Crystal & Space group & Theory & Remark & Result \\
\hline
Y2Ir3Zn & R-3m & r2SCAN & - & interband ε2 (3 eV) 14; interband ε2 (5 eV) 7.1 \\
K3Tl3RuO8 & C2/m & r2SCAN & - & electrons per atom (filled shells, Ru 4d) 5.7; band centre from the Fermi level (filled shells, Ru 4d) -3.97 eV; electrons per atom (filled shells, O 2p) 4.9; band centre from the Fermi level (filled shells, O 2p) -3.42 eV \\
Ca2TiSnSi2O10 & P-1 & r2SCAN & - & electron mass (along a) 1.8 m_e \\
Sc5CCl8 & C2/m & r2SCAN & metallic, and in good metals electrons carry most of the heat & bulk over shear modulus 1.39; longitudinal sound speed 4.96 km/s; transverse sound speed 3.01 km/s; mean sound speed 3.32 km/s; Debye temperature 358 K; minimum lattice thermal conductivity 0.80 W/(m K) \\
CeGdCl3 & C2/m & HSE06 & - & sizes of the largest moments within atomic spheres (Gd) 7.08 μB; sizes of the largest moments within atomic spheres (Ce) 1.02 μB \\
K3InBi2 & Ibam & r2SCAN+rVV10 & - & distance to the next valence band 0.00 eV \\
Pb2HgCl4 & C2/m & r2SCAN+rVV10 & - & calculated band gap 2.0 eV \\
NbFe2Pd6 & C2/m & r2SCAN & - & mean Bader charge (Nb) 1.44 e; mean Bader charge (Fe) 0.65 e; mean Bader charge (Pd) -0.45 e \\
K3Sr2PaO6 & C2/m & r2SCAN & - & electron mass (along b) 13 m_e; electron mass (at 2° from the normal to the bc plane) 17 m_e; electron mass (at 2° from c) 19 m_e \\
BaMg2OsH8 & P4_2/mmc & r2SCAN & - & electron mass (in the ab plane) 0.52 m_e; electron mass (along c) 1.7 m_e \\
HoCuW2O8 & P2/c & r2SCAN & 4f levels left out & calculated band gap 1.1 eV \\
LiCrSnCl6 & P-31c & r2SCAN+U & - & sizes of spin moments (with spin-orbit coupling, Cr) 2.76 μB \\
TaAu3Zn2 & P4/mmm & r2SCAN & - & mean Bader basin volume (Ta) 14.4 Å³; mean Bader basin volume (Au) 19.8 Å³; mean Bader basin volume (Zn) 11.6 Å³ \\
YZr4N6 & Cmcm & r2SCAN & - & bulk modulus 217 GPa \\
Sr2NiRhIn4 & Amm2 & r2SCAN & - & interband ε2 (0.5 eV) 63; interband ε2 (0.75 eV) 37; interband ε2 (1 eV) 30; interband ε2 (1.25 eV) 22; interband ε2 (1.5 eV) 17; interband ε2 (2 eV) 13 \\
CaP4O11 & Cmce & HSE06 & - & calculated band gap 7.4 eV \\